Calculated properties

## Ti5Si3 film grown by thermal ALD from sequential Ti(CH3)Cl3 and SiH2I2 exposures, in that order, on Si/Ti-terminated Ti5Si3(0001), doses: 10 Pa for 2 s then 100 Pa for 10 s, with 5 s purges
a mean-field microkinetic model on optB88-vdW//rev-vdW-DF2 (worse than guessing on published processes) results
remark: this model missed its lab check; growth from the precursor alone may be false; the model has no sink for the precursor's carbon, so any that stays limits growth; saturation is unsure, as dense layers rebuild the surface; no growth of Ti5Si3, with solid C favoured; that may be false, as this functional puts deposition too far uphill; not yet steady
net Si growth per cycle (200 °C): 0.00 atoms/nm²
net Ti growth per cycle (200 °C): 0.00 atoms/nm²

## two-step thermal ALD of TiSi2 on Si/Ti-terminated C54-TiSi2(131) (axes a < b < c) (Ti(CH3CH(CH3)O)4 pulse, then SiH2Cl2 pulse), doses: 10 Pa for 2 s then 100 Pa for 10 s, with 5 s purges
a mean-field microkinetic model on r2SCAN+rVV10//rev-vdW-DF2 (worse than guessing on published processes) results
remark: this model missed its lab check; growth from the precursor alone may be false; the model has no sink for the precursor's carbon, so any that stays limits growth; saturation is unsure, as dense layers rebuild the surface; no growth of TiSi2, with solid SiC favoured; that may be false, as this functional puts deposition too far uphill
net Si growth per cycle (100 °C): 0.00 atoms/nm²
net Ti growth per cycle (100 °C): 0.00 atoms/nm²
net Si growth per cycle (200 °C): 0.00 atoms/nm²
net Ti growth per cycle (200 °C): 0.00 atoms/nm²
net Si growth per cycle (400 °C): 0.00 atoms/nm²
net Ti growth per cycle (400 °C): 0.00 atoms/nm²